With ωB97M-V/SMD//B3LYP-D4, we obtain for the aqueous cleavage of the Si-N bond of Si(OH)3-NHSiH3 (a cluster model of silicon nitride) by OH⁻ (4 further explicit waters, etchant at 1 mol/L, associative path) (remark: this method missed its lab check; the change with temperature is unreliable; ωB97M-V's Si-N barriers are far below those from measured etch rates) a Gibbs energy barrier at 80 °C (largest rise from the reactants or any minimum reached first) of 64.1 kJ/mol and a log10 of the Eyring rate per bond in s⁻¹ (80 °C, 1 mol/L of etchant) of 3.4.
Calculations on Si(SiH₃)₂F-SiH₃ + CH3CO3H + HF in water, oxidation at the Si-Si bond (cluster model of silicon) (3 more explicit waters, c(etchant) = 1 mol/L, etchant preassembled, oxidation in multiple steps) with ωB97M-V/SMD//B3LYP-D4 (remark: this method missed its lab check; the change with temperature is unreliable) yield a Gibbs energy barrier at 80 °C (largest rise from the reactants or any minimum reached first) of 94.4 kJ/mol and a log10 of the Eyring rate per bond in s⁻¹ (80 °C, 1 mol/L of preassociated etchant) of -1.1.
Calculations on the SiF₃-NHSi(NH₂)₃ + H2O reaction in aqueous solution (Si–N cleavage, silicon nitride cluster model) (associative mechanism, in pure water, 3 extra water molecules treated explicitly) with ωB97M-V/SMD//B3LYP-D4 (remark: this method missed its lab check; the change with temperature is unreliable; ωB97M-V's Si-N barriers are far below those from measured etch rates) yield a Gibbs energy barrier at 80 °C (largest rise from the reactants or any minimum reached first) of 58.1 kJ/mol, a log10 of the Eyring rate per bond in s⁻¹ (80 °C, in pure water) of 4.3, a Gibbs energy barrier at 160 °C (largest rise from the reactants or any minimum reached first) of 60.9 kJ/mol and a log10 of the Eyring rate per bond in s⁻¹ (160 °C, in pure water) of 5.6.
Calculations on Sc silicate Sc-O scission by H₂O₂(aq) (cluster model Sc(OH)₂(H₂O)-OSi(OH)₃, no O-O scission) (3 additional explicit water molecules, 1 M etchant, pathway in which the metal first binds the incoming group) with ωB97M-V/SMD//B3LYP-D4 (remark: this method missed its lab check; the change with temperature is unreliable; the metal has fewer neighbors than in many solids, so may react far more easily than its film; the metal may hold too few waters; ωB97M-V's barriers on metals are below measured ones; forms with a further bridge, which can be much lower, were left out) yield a Gibbs energy barrier at 80 °C (largest rise from the reactants or any minimum reached first, even off the path) of 51.0 kJ/mol and a log10 of the Eyring rate per bond in s⁻¹ (80 °C, 1 mol/L of etchant) of 5.3.
With ωB97M-V/SMD//B3LYP-D4, we obtain for the Si–Ge oxidation reaction between HO₂⁻ and the SiH₂(GeH₃)–GeH₃ molecular cluster model of SiGe in aqueous solution (extra explicit H2O: 6, etchant: 1 mol/L, reaction type: multistep oxidation) (remark: this method missed its lab check; the change with temperature is unreliable; ωB97M-V's barriers for Ge and SiGe are far above those from measured etch rates) a Gibbs energy barrier at 80 °C (largest rise from the reactants or any minimum reached first) of 65.9 kJ/mol and a log10 of the Eyring rate per bond in s⁻¹ (80 °C, 1 mol/L of etchant) of 3.1.
Calculations on the aqueous cleavage of the Sn-O bond of Sn(OH)3-OSn(OH)3 (a cluster model of SnO2) by HF2⁻ (3 further explicit waters, etchant at 1 mol/L, a path on which the metal first binds the new group) with ωB97M-V/SMD//B3LYP-D4 (remark: this method missed its lab check; the change with temperature is unreliable; the metal has fewer neighbors than in many solids, so may react far more easily than its film; the metal may hold too few waters; ωB97M-V's barriers on metals are below measured ones; forms with a further bridge, which can be much lower, were left out) yield a Gibbs energy barrier at 80 °C (largest rise from the reactants or any minimum reached first) of 53.8 kJ/mol and a log10 of the Eyring rate per bond in s⁻¹ (80 °C, 1 mol/L of etchant) of 4.9.
Calculations on the Si(CH₃)F₂-OSiH₃ + H2O reaction (aqueous, H₃PO₄-assisted, Si-O cleavage, low-k OSG cluster model) (3 added explicit waters, c(etchant) = 1 mol/L, along the associative path) with ωB97M-V/SMD//B3LYP-D4 (remark: this method missed its lab check; the change with temperature is unreliable) yield a Gibbs energy barrier at 80 °C (largest rise from the reactants or any minimum reached first) of 72.4 kJ/mol, a log10 of the Eyring rate per bond in s⁻¹ (80 °C, 1 mol/L of etchant) of 2.2, a Gibbs energy barrier at 160 °C (largest rise from the reactants or any minimum reached first) of 89.0 kJ/mol and a log10 of the Eyring rate per bond in s⁻¹ (160 °C, 1 mol/L of etchant) of 2.2.
Calculations on the O–O-preserving pathway for Hf–N cleavage by H₂O₂(aq) in a HfF₃-NHHf(OH)₃ cluster representing the oxidized surface of hafnium nitride (3 additional explicit water molecules, 1 M etchant, pathway in which the metal first binds the incoming group) with ωB97M-V/SMD//B3LYP-D4 (remark: this method missed its lab check; the change with temperature is unreliable; the metal has fewer neighbors than in many solids, so may react far more easily than its film; the metal may hold too few waters; ωB97M-V's barriers on metals are below measured ones; forms with a further bridge, which can be much lower, were left out) yield a Gibbs energy barrier at 80 °C (largest rise from the reactants or any minimum reached first) of 73.5 kJ/mol and a log10 of the Eyring rate per bond in s⁻¹ (80 °C, 1 mol/L of etchant) of 2.0.
With ωB97M-V/SMD//B3LYP-D4, we obtain for the Ti(OH)₃-NHTi(OH)₃ + OH⁻ reaction in water (Ti–N cleavage, cluster model of an oxidized Ti nitride surface) (hydrolytic pathway, 1 M etchant, 3 added explicit waters) (remark: this method missed its lab check; the change with temperature is unreliable; the metal has fewer neighbors than in many solids, so may react far more easily than its film; the metal may hold too few waters; ωB97M-V's barriers on metals are below measured ones; forms with a further bridge, which can be much lower, were left out) a Gibbs energy barrier at 80 °C (largest rise from the reactants or any minimum reached first) of 16.2 kJ/mol and a log10 of the Eyring rate per bond in s⁻¹ (80 °C, 1 mol/L of etchant) of 10.5.
With ωB97M-V/SMD//B3LYP-D4, we obtain for the aqueous cleavage of the Si-Si bond of Si(SiH3)2F-SiH3 (a cluster model of silicon) by OH⁻ with N(CH3)4⁺ (3 further explicit waters, etchant at 1 mol/L, its parts already together, associative path) (remark: this method missed its lab check; the change with temperature is unreliable) a Gibbs energy barrier at 80 °C (largest rise from the reactants or any minimum reached first) of 25.3 kJ/mol and a log10 of the Eyring rate per bond in s⁻¹ (80 °C, 1 mol/L of preassociated etchant) of 9.1.
Calculations on In–N bond cleavage in InF₂(H₂O)-NHIn(OH)₂(H₂O) (a cluster model of InN) by OH⁻ in aqueous solution (hydrolytic pathway, 1 M etchant, 3 added explicit waters) with ωB97M-V/SMD//B3LYP-D4 (remark: this method missed its lab check; the change with temperature is unreliable; the metal has fewer neighbors than in many solids, so may react far more easily than its film; the metal may hold too few waters; ωB97M-V's barriers on metals are below measured ones; forms with a further bridge, which can be much lower, were left out) yield a Gibbs energy barrier at 80 °C (largest rise from the reactants or any minimum reached first) of 63.6 kJ/mol and a log10 of the Eyring rate per bond in s⁻¹ (80 °C, 1 mol/L of etchant) of 3.5.
With ωB97M-V/SMD//B3LYP-D4, we obtain for the reaction of H₂O₂ with ScF₂(H₂O)–OSc(OH)₂(H₂O) (model compound for Sc₂O₃) in water that cleaves the Sc–O linkage but not the reagent's O–O bond (3 additional explicit water molecules, 1 M etchant, pathway in which the metal first binds the incoming group) (remark: this method missed its lab check; the change with temperature is unreliable; the metal has fewer neighbors than in many solids, so may react far more easily than its film; the metal may hold too few waters; ωB97M-V's barriers on metals are below measured ones; forms with a further bridge, which can be much lower, were left out) a Gibbs energy barrier at 80 °C (largest rise from the reactants or any minimum reached first) of 51.4 kJ/mol and a log10 of the Eyring rate per bond in s⁻¹ (80 °C, 1 mol/L of etchant) of 5.3.
With ωB97M-V/SMD//B3LYP-D4, we obtain for the Ge–Si oxidation reaction between HO₂⁻ and the Ge(SiH₃)F₂–SiH₃ molecular cluster model of SiGe in aqueous solution (extra explicit H2O: 3, etchant: 1 mol/L, reaction type: multistep oxidation) (remark: this method missed its lab check; the change with temperature is unreliable; rough, as its top isn't a saddle; ωB97M-V's barriers for Ge and SiGe are far above those from measured etch rates) a Gibbs energy barrier at 80 °C (largest rise from the reactants or any minimum reached first, even off the path) of 53.3 kJ/mol and a log10 of the Eyring rate per bond in s⁻¹ (80 °C, 1 mol/L of etchant) of 5.0.
With ωB97M-V/SMD//B3LYP-D4, we obtain for the aqueous cleavage of the Si-N bond of Si(OH)3-N(CH3)SiH3 (a cluster model of SiCN) by water (3 further explicit waters, in pure water, associative path) (remark: this method missed its lab check; the change with temperature is unreliable; ωB97M-V's Si-N barriers are far below those from measured etch rates) a Gibbs energy barrier at 80 °C (largest rise from the reactants or any minimum reached first) of 89.6 kJ/mol, a log10 of the Eyring rate per bond in s⁻¹ (80 °C, in pure water) of -0.4, a Gibbs energy barrier at 160 °C (largest rise from the reactants or any minimum reached first) of 102.8 kJ/mol and a log10 of the Eyring rate per bond in s⁻¹ (160 °C, in pure water) of 0.6.
Calculations on the breaking of the Si-O bond in a cluster model of SiO₂, Si(OH)₃-OSiH₃, on reaction with H₃PO₄ in the aqueous phase (6 added explicit waters, c(etchant) = 1 mol/L, along the associative path) with ωB97M-V/SMD//B3LYP-D4 (remark: this method missed its lab check; the change with temperature is unreliable) yield a Gibbs energy barrier at 80 °C (largest rise from the reactants or any minimum reached first) of 76.1 kJ/mol, a log10 of the Eyring rate per bond in s⁻¹ (80 °C, 1 mol/L of etchant) of 1.6, a Gibbs energy barrier at 160 °C (largest rise from the reactants or any minimum reached first) of 91.8 kJ/mol and a log10 of the Eyring rate per bond in s⁻¹ (160 °C, 1 mol/L of etchant) of 1.9.
Calculations on the aqueous cleavage of the Si-O bond of Si(NH2)2(OH)-OSiH3 (a cluster model of silicon oxynitride) by F⁻ with NH4⁺ (3 further explicit waters, etchant at 1 mol/L, its parts already together, associative path) with ωB97M-V/SMD//B3LYP-D4 (remark: this method missed its lab check; the change with temperature is unreliable; probably overstates the barrier, as another protonated group would leave first) yield a Gibbs energy barrier at 80 °C (largest rise from the reactants or any minimum reached first, even off the path) of 72.6 kJ/mol and a log10 of the Eyring rate per bond in s⁻¹ (80 °C, 1 mol/L of preassociated etchant) of 2.1.
With ωB97M-V/SMD//B3LYP-D4, we obtain for acid hydrolysis of the Si–N bond in the silicon nitride cluster model Si(NH₂)₂(OH)-NHSiH₃ by H₃O⁺ in aqueous solution (2 added explicit waters, c(etchant) = 1 mol/L, along the associative path) (remark: this method missed its lab check; the change with temperature is unreliable; probably overstates the barrier, as another protonated group would leave first; ωB97M-V's Si-N barriers are far below those from measured etch rates) a Gibbs energy barrier at 80 °C (largest rise from the reactants or any minimum reached first) of 62.4 kJ/mol, a log10 of the Eyring rate per bond in s⁻¹ (80 °C, 1 mol/L of etchant) of 3.6, a Gibbs energy barrier at 160 °C (largest rise from the reactants or any minimum reached first) of 65.3 kJ/mol and a log10 of the Eyring rate per bond in s⁻¹ (160 °C, 1 mol/L of etchant) of 5.1.
With ωB97M-V/SMD//B3LYP-D4, we obtain for the aqueous cleavage of the Si-H bond of Si(OSiH3)(SiH3)2-H (a cluster model of silicon's native oxide) by F⁻ with NH4⁺ (3 extra explicit H2O, [preassociated etchant] = 1 M, associative mechanism) (remark: this method missed its lab check; the change with temperature is unreliable) a Gibbs energy barrier at 80 °C (largest rise from the reactants or any minimum reached first) of 84.6 kJ/mol and a log10 of the Eyring rate per bond in s⁻¹ (80 °C, 1 mol/L of preassociated etchant) of 0.4.